Simulation summary

Q: What does PET-OMAD-S (machine-learned potential) give for Al₂SbAs in P-4m2, No. 115?
A: The energy of mixing from AlSb and AlAs in the F-43m structure is 25.79 meV/atom.